First-principles data

crystal & symmetry & functional & result \\
\hline
CaHgNa$_{2}$ & P4mm, No. 99 & DFT-r2SCAN & E$_{form}$ -0.3 eV atom⁻¹ \\
Ca$_{2}$HfN$_{4}$Ti & Pmm2, No. 25 & r2SCAN+rVV10 with independent particles and HSE06's gap, at long wavelengths & long-wavelength birefringence in the independent-particle approximation 0.105; static refractive index in the independent-particle approximation 2.51 \\
NaScSe$_{2}$ & R$\bar{3}$m, No. 166 & DFT-r2SCAN & ε$_{∞}$ 6.34 \\
rhombohedral perovskite BaO$_{3}$Ti & - & HSE06+D3 & net magnetization 0.0 μB/atom \\